formula & space group & system & method & remark & result \\
\hline
CFe₂SnW & P4/mmm & +1% isotropic strain within the (001) plane & GGA-PBEsol & doubtful & magnetocrystalline anisotropy (positive for an easy axis) 0.274 meV/atom; magnetocrystalline anisotropy per volume (positive for an easy axis) 3.417 MJ/m³ \\
B2S2O9 & C2 & at 6 GPa & HSE06+D3 & - & electron effective mass 0.61 m_e \\